Simulation summary

Crystal, System, Functional, Remark, net Ni gain per ALD cycle at a substrate temperature of 100 °C [atoms/nm²], net Ni gain per ALD cycle at a substrate temperature of 200 °C [atoms/nm²], net Ni gain per ALD cycle at a substrate temperature of 300 °C [atoms/nm²], net Ni gain per ALD cycle at a substrate temperature of 400 °C [atoms/nm²]
"thermal ALD of Ni on Ni(111) from Ni(CO)4, then O2, then NH3", "doses: 10 Pa for 2 s then 100 Pa for 10 s then 100 Pa for 10 s, with 5 s purges", a mean-field microkinetic model on RPBE//rev-vdW-DF2 (worse than guessing on published processes), "this model missed its lab check; the model has no sink for the precursor's carbon, so any that stays limits growth; saturation is unsure, as dense layers rebuild the surface; unlimited, CVD-like growth from an endless supply of gas", 740, 80000, 170000, 160000